Simulation summary

Crystal	Functional	Remark	Work function Φ of the detached electrode [eV]	Unrelaxed work of adhesion [J/m^2]
Be3Ir on amorphous Al2O3	DFT-r2SCAN	a learned potential made the glass	3.96	3.16